Simulation summary

hybrid DFT (HSE06) run on tetragonal Ag2GaBO4 (I-4), (100) face, slab thickness = 12.1 Å finished: electron affinity = 3.88 eV
HSEsol run on cubic Mg-Zr-Ir-Al compound MgZrIrAl (F-43m), (110) face, slab thickness = 4.5 Å finished: electron affinity = 3.75 eV
DFT (r2SCAN) run on tetragonal MgCu2GeSe4 (I-42m), (100) face, slab thickness = 8.6 Å finished: electron affinity = 4.59 eV
DFT (r2SCAN) run on orthorhombic yttrium copper sulfide (YCuS2) (P2_12_12_1), (001) face, slab thickness = 12.4 Å finished: electron affinity = 4.23 eV
DFT (PBEsol) run on monoclinic Cd3O2S (Cc), (010) face, slab thickness = 5.7 Å finished: electron affinity = 4.58 eV
DFT-LDA run on trigonal Zn6S5Se (P31m), (10-10) face, slab thickness = 17.2 Å finished: electron affinity = 4.01 eV
HSE12s run on tetragonal dirubidium tetrachlorochromate (I4/mmm), (100) face, slab thickness = 5.0 Å finished: electron affinity = 2.35 eV
DFT (r2SCAN) run on perovskite InCrO3, (100) face, slab thickness = 8.0 Å (remark: not the ground state) finished: electron affinity = 4.57 eV
TM run on orthorhombic Mg2ZnSSe2 (Cmc2_1), (100) face, slab thickness = 18.5 Å finished: electron affinity = 3.30 eV
DFT (r2SCAN) run on η-uranyl oxide, (100) face, slab thickness = 7.8 Å finished: electron affinity = 5.73 eV
DFT (r2SCAN) run on AgSnInSe3 (Cmcm), (110) surface, 11.3 Å film finished: electron affinity = 4.84 eV
LDA+U run on orthorhombic plutonium triiodide (Cmcm), 2D form, 1 ML finished: electron affinity = 5.11 eV
hybrid DFT (HSE06) run on half-Heusler TiRhSb, (110) face, slab thickness = 10.7 Å finished: electron affinity = 3.89 eV
hybrid DFT (HSE06) run on ordered GaSe0.5S0.5, 2D form finished: electron affinity = 3.43 eV
DFT (r2SCAN) run on trigonal rubidium silver rhodium chloride (Rb2AgRhCl6) (P-3m1), (11-20) face, slab thickness = 10.4 Å finished: electron affinity = 4.45 eV
r2SCAN+D3(BJ)-ATM+SOC run on orthorhombic Lu2S2Te (Immm), (010) face, slab thickness = 13.1 Å finished: electron affinity = 3.39 eV
PBE0@PBE run on rhombohedral sodium indium selenide (NaInSe2) (R-3m), (11-20) face, slab thickness = 6.0 Å finished: electron affinity = 3.18 eV
optB88-vdW run on tetragonal lithia (P4_2/mnm), (001) face, slab thickness = 18.4 Å finished: electron affinity = 2.12 eV
hybrid DFT (HSE06) run on orthorhombic InGaBSb3 (Imm2), (100) face, slab thickness = 4.1 Å finished: electron affinity = 3.77 eV
HISS run on Ni2PtF8, (001) film, about 8 Å thick (on the ordered crystal's own axes), with Br for the outermost F finished: electron affinity = 4.43 eV
hybrid DFT (HSE06) run on orthorhombic rubidium tin trichloride (Amm2), (010) face, slab thickness = 7.6 Å (remark: doubtful: the cells may differ in a second way, such as a distortion that only some of them made, so their differences needn't come from the stated change) finished: electron affinity = 2.47 eV
DFT (r2SCAN) run on KYbS2, (11-20) film, about 8 Å thick, with Cs for the outermost K (remark: 4f levels left out) finished: electron affinity = 1.60 eV
optPBE-vdW run on rhombohedral HfSn2S3Se3 (R3), 2D form, thickness of 3 layers (remark: doubtful) finished: electron affinity = 5.73 eV
WC run on tetragonal indium(III) arsenide (P4_2/mnm), (001) face, slab thickness = 10.8 Å finished: electron affinity = 4.64 eV; vs expt.: InAs (phase not stated): electron affinity = 4.9 eV (vacuum-cleaved surface)
HSEsol run on orthorhombic ordered Si0.5Sn0.5 (Pnnm), (110) face, 9.8 Å film with H-terminated surfaces finished: electron affinity = 3.52 eV
DFT (PBEsol) run on trigonal cesium lithium titanium fluoride (CsLiTiF6) (P312), (11-20) face, slab thickness = 5.3 Å finished: electron affinity = 3.75 eV
hybrid DFT (HSE06) run on ordered Rb0.2K0.8F, (110) thin film, ≈11-Å-thick layer, film plane {321} in the underlying cubic frame finished: electron affinity = 0.81 eV
HISS run on In3Ga2P2As3 (Cm), (010) surface, 8.2 Å film finished: electron affinity = 3.71 eV
MS0 run on Mo3S5Te, neutral Mo vacancy (next to 5 S and 1 Te) in a sheet, 27-atom cell (remark: doubtful) finished: electron affinity = 4.95 eV
DFT (r2SCAN) run on cubic boron arsenide, (110) face, slab thickness = 11.8 Å finished: electron affinity = 4.89 eV
HLE16 run on MgZn2Te3 (C2221), (110) surface, 11.8 Å film finished: electron affinity = 4.38 eV
hybrid DFT (HSE06) run on monoclinic bismuth orthovanadate (C2), (100) face, slab thickness = 9.5 Å finished: electron affinity = 4.36 eV